AgCuMg2Sb2 (No. 160), Zn incorporated on the Cu sublattice, 1 in 4
functional: GGA-PBE
energy of substitution: 0.58 eV

LaN3Y2 (No. 164), S incorporated on the N sublattice (next to 3 La and 3 Y), 1 in 12
functional: SevenNet-l3i5 (machine-learned potential)
energy of substitution: -0.65 eV

ordered HfTa1.5Nb0.5N3 (No. 187), W incorporated on the Nb sublattice, 1 in 4
functional: PET-OMat-S (machine-learned potential)
energy of substitution: 2.04 eV

B2 AlSc, In incorporated on the Al sublattice, 1 in 16
functional: r²SCAN+SOC
remark: doubtful: it includes the strain energy of another functional's geometry
energy of substitution: 0.10 eV